- α-cristobalite SiO2(101) with a single-silanol density of 4.9 nm⁻², band of the Si-O stretch of OH bonded to Si (mixed with the bend of OH bonded to Hf and Si; motion of the slab's own bonds; 2 modes per cell) at the reacting site after the step Hf-O-H* + Zr(NMe2)4 → Hf-O-Zr(NMe2)3* + HNMe2 (earlier: HfCl4 binds at O-H and loses Cl as HCl, then H2O replaces the grafted group's Cl with OH, releasing HCl (three times)), lateral cell size 1.6 nm²: r2SCAN+rVV10 (remark: not checked against measurements; the product may have lower forms) IR intensity per cell with the field normal to the surface 35 km/mol